Relaxed structures from a DFT study of an interstitial O2 molecule in amorphous In-Zn oxide (In:Zn = 1:5)

They can include metastable forms and reference structures, such as a clean host or a free molecule. Learned potentials proposed many of the starting structures, and made any amorphous part.

A periodic cell (In12O80Zn60, net moment 2 μB), relaxed in r2SCAN:
152
Lattice="12.2209 0 0 0 12.2209 0 0 0 12.2209" pbc="T T T"
Zn 7.66 1.134 0.026
O 5.315 6.771 0.012
In 4.955 11.66 0.213
Zn 3.568 5.877 0.285
O 5.645 1.706 0.416
Zn 10.399 6.101 0.498
O 2.954 4.005 0.604
Zn 6.63 5.44 0.611
O 0.364 10.249 0.604
O 11.913 0.729 0.738
Zn 3.6 2.174 0.667
O 0.089 5.682 0.676
Zn 1.468 11.886 0.798
Zn 10.239 1.941 0.863
In 10.693 11.175 0.884
Zn 0.234 3.732 1.083
O 10.379 8.008 1.05
O 9.107 0.27 1.167
O 8.477 5.845 1.244
Zn 1.133 8.514 1.165
In 5.034 8.525 1.224
O 7.127 9.213 1.225
O 3.024 7.671 1.254
Zn 8.417 7.828 1.609
O 5.477 4.714 1.977
O 7.987 2.771 2.12
O 10.743 3.29 2.122
O 4.908 10.629 2.066
In 5.935 2.753 2.359
O 3.799 2.407 2.633
Zn 2.994 4.27 2.584
Zn 9.08 4.465 2.606
Zn 0.251 5.856 2.681
O 1.978 11.841 2.689
Zn 8.574 1.037 2.847
O 1.056 4.085 2.92
O 0.663 7.799 2.924
Zn 6.628 10.202 2.915
O 10.838 10.534 2.947
O 5.716 7.633 3.067
Zn 2.66 7.587 3.281
In 10.819 8.235 3.273
O 8.746 8.677 3.449
Zn 3.5 10.843 3.367
Zn 5.178 5.861 3.506
O 10.688 6.073 3.469
Zn 0.215 11.521 3.526
O 7.487 11.809 3.51
O 3.181 5.82 3.756
Zn 9.087 10.666 3.842
Zn 11.235 2.444 3.874
In 2.591 1.36 3.956
O 3.013 9.197 4.246
O 0.496 1.207 4.25
Zn 7.141 7.969 4.343
O 9.608 1.444 4.433
O 6.229 2.198 4.39
O 8.529 4.574 4.57
O 4.066 0.018 4.72
Zn 6.069 0.239 4.719
Zn 8.087 2.718 4.842
Zn 1.137 4.081 4.908
O 6.381 9.729 4.927
O 5.29 4.936 5.224
Zn 10.347 5.197 5.167
O 2.739 3.01 5.359
Zn 4.775 3.087 5.419
Zn 4.63 9.126 5.422
O 0.402 10.854 5.377
O 11.495 3.638 5.464
O 10.899 8.269 5.511
O 9.302 10.919 5.75
Zn 7.098 5.188 5.816
Zn 3.431 5.737 5.819
Zn 1.913 9.816 5.801
O 1.245 5.75 5.929
Zn 0.224 7.276 5.908
O 7.447 7.107 6.038
Zn 0.773 0.463 6.067
Zn 11.03 10.098 6.268
O 4.179 7.454 6.391
In 9.451 0.619 6.478
Zn 9.289 7.567 6.567
O 6.323 12.122 6.625
O 8.373 2.308 6.769
O 3.542 10.16 6.812
In 7.441 10.361 6.798
In 4.226 12.138 7.027
O 11.405 0.977 7.08
O 10.067 5.811 7.106
O 2.279 0.753 7.223
O 4.782 2.132 7.154
O 1.273 8.365 7.183
Zn 11.572 2.906 7.27
Zn 5.893 7.312 7.275
Zn 9.048 4.094 7.573
O 7.142 4.376 7.622
Zn 6.614 2.401 7.697
In 2.836 2.767 7.719
O 3.132 4.913 7.666
Zn 1.162 5.273 7.838
Zn 3.188 8.449 7.775
O 8.991 9.1 7.776
O 6.127 9.177 7.931
O 11.551 10.571 8.101
O 0.896 3.36 8.341
O 8.392 11.771 8.464
Zn 0.043 0.118 8.64
Zn 0.144 8.834 8.615
O 10.244 3.209 8.802
O 5.535 6.377 8.963
Zn 7.713 8.373 9.026
O 1.782 10.283 9.095
Zn 3.696 5.958 9.159
O 0.079 5.824 9.346
In 10.291 6.442 9.268
O 4.705 11.815 9.258
Zn 6.688 0.004 9.426
Zn 6.975 5.186 9.35
In 9.885 10.588 9.385
O 8.285 6.611 9.455
O 7.078 1.912 9.554
O 3.732 8.239 9.596
Zn 5.082 9.886 9.554
Zn 9.248 1.656 9.666
O 10.916 8.42 9.753
O 1.326 0.666 9.918
O 10.716 0.376 9.986
Zn 11.655 3.937 9.985
Zn 3.219 0.658 10.109
O 3.776 2.593 10.062
O 1.976 10.643 10.273
Zn 5.563 7.524 10.515
O 6.736 9.068 10.507
Zn 5.671 2.729 10.709
O 2.683 5.588 10.723
Zn 2.338 3.633 10.918
O 10.217 5.144 11.01
Zn 12.161 1.233 11.098
O 6.755 4.355 11.129
Zn 0.865 6.206 11.149
Zn 2.769 8.744 11.215
Zn 8.657 4.136 11.318
O 0.477 3.134 11.426
O 0.99 8.11 11.422
O 6.819 11.768 11.439
O 9.697 10.191 11.479
O 9.079 2.3 11.557
Zn 11.277 8.773 11.652
O 4.322 9.761 11.739
Zn 7.757 10.062 11.82
O 3.1 0.434 12.187

A periodic cell (In12O80Zn60, net moment 2 μB), relaxed in HSE06:
152
Lattice="12.2209 0 0 0 12.2209 0 0 0 12.2209" pbc="T T T"
O 3.124 0.393 0.002
O 5.309 6.778 0.013
Zn 7.688 1.083 0.067
Zn 3.569 5.879 0.298
In 4.964 11.642 0.256
O 5.728 1.653 0.508
Zn 10.401 6.123 0.493
Zn 3.672 2.225 0.552
O 2.904 4.067 0.649
Zn 6.631 5.458 0.62
O 0.351 10.237 0.596
O 11.935 0.705 0.688
O 0.088 5.712 0.661
Zn 10.285 1.915 0.843
Zn 1.488 11.866 0.812
In 10.705 11.168 0.87
O 10.385 8.026 1.049
Zn 0.24 3.769 1.067
O 9.143 0.263 1.189
O 8.492 5.84 1.243
O 3.025 7.692 1.244
Zn 1.106 8.5 1.162
In 5.058 8.519 1.241
O 7.146 9.204 1.219
Zn 8.433 7.826 1.622
O 5.498 4.685 1.971
O 10.742 3.288 2.09
O 4.936 10.613 2.098
O 7.98 2.771 2.212
In 5.924 2.734 2.385
O 3.781 2.383 2.579
Zn 2.969 4.237 2.607
Zn 9.066 4.455 2.606
Zn 0.229 5.877 2.664
O 1.983 11.782 2.697
Zn 8.579 1.022 2.858
O 1.026 4.111 2.916
O 0.655 7.813 2.934
Zn 6.653 10.18 2.922
O 10.83 10.52 2.927
O 5.752 7.606 3.053
Zn 2.655 7.593 3.271
In 10.814 8.242 3.282
Zn 3.52 10.815 3.383
Zn 5.17 5.841 3.481
O 10.682 6.099 3.474
O 8.747 8.677 3.46
Zn 0.221 11.47 3.51
O 7.498 11.792 3.518
O 3.183 5.823 3.742
Zn 11.228 2.439 3.846
In 2.591 1.324 3.896
Zn 9.101 10.659 3.859
O 0.497 1.191 4.179
O 3.023 9.18 4.276
O 9.604 1.447 4.443
O 6.208 2.179 4.403
Zn 7.144 7.962 4.362
O 8.513 4.589 4.58
O 4.06 0.019 4.71
Zn 6.065 0.219 4.717
Zn 8.077 2.727 4.812
Zn 1.101 4.115 4.877
O 6.383 9.716 4.941
O 5.281 4.92 5.212
Zn 10.327 5.203 5.158
O 2.719 3.003 5.271
Zn 4.778 3.073 5.427
O 11.476 3.64 5.43
O 0.379 10.807 5.361
O 10.892 8.271 5.52
Zn 4.631 9.124 5.462
Zn 7.078 5.189 5.825
Zn 3.437 5.743 5.796
Zn 1.922 9.831 5.824
O 9.291 10.939 5.763
O 1.24 5.769 5.912
Zn 0.241 7.312 5.904
Zn 0.677 0.437 5.987
O 7.441 7.1 6.056
Zn 11.005 10.099 6.299
O 4.184 7.437 6.417
In 9.399 0.637 6.472
Zn 9.279 7.568 6.592
O 6.303 12.114 6.626
O 8.325 2.318 6.753
O 3.544 10.16 6.84
In 7.44 10.37 6.799
O 11.357 0.972 7.046
In 4.213 12.136 7.023
O 2.234 0.705 7.082
O 10.059 5.804 7.108
O 4.706 2.13 7.188
Zn 11.496 2.904 7.232
O 1.28 8.37 7.215
Zn 5.897 7.314 7.302
In 2.681 2.718 7.467
Zn 9.002 4.104 7.569
O 7.1 4.38 7.64
O 3.112 4.829 7.616
Zn 6.569 2.417 7.717
Zn 1.149 5.269 7.811
Zn 3.195 8.422 7.793
O 9.008 9.132 7.775
O 6.147 9.181 7.918
O 11.585 10.579 8.127
O 0.853 3.358 8.239
O 8.394 11.787 8.461
Zn 0.057 0.185 8.614
Zn 0.108 8.819 8.605
O 10.215 3.223 8.788
O 5.508 6.374 8.987
Zn 7.735 8.406 9.035
Zn 3.753 5.741 9.135
O 1.852 10.372 9.176
O 4.702 11.845 9.242
O 0.077 5.81 9.327
In 10.292 6.434 9.261
Zn 6.687 0.02 9.443
Zn 6.984 5.221 9.368
O 8.296 6.628 9.392
In 9.907 10.649 9.377
Zn 5.084 9.919 9.522
O 7.093 1.92 9.557
O 3.76 8.347 9.607
Zn 9.254 1.67 9.678
O 1.395 0.782 9.82
O 10.91 8.391 9.756
O 10.742 0.403 9.968
Zn 11.642 3.94 9.957
Zn 3.261 0.723 10.156
O 1.906 10.625 10.345
O 3.883 2.578 10.51
Zn 5.502 7.564 10.513
O 6.722 9.075 10.491
O 2.698 5.604 10.696
Zn 5.798 2.73 10.82
Zn 2.321 3.671 10.966
O 10.222 5.169 10.998
Zn 0.03 1.228 11.065
O 6.819 4.387 11.147
Zn 0.866 6.222 11.118
Zn 2.829 8.662 11.283
O 0.459 3.162 11.404
Zn 8.702 4.128 11.368
O 1.005 8.116 11.412
O 6.807 11.757 11.444
O 9.702 10.217 11.451
O 9.077 2.284 11.577
Zn 11.28 8.787 11.64
O 4.335 9.75 11.808
Zn 7.752 10.05 11.803
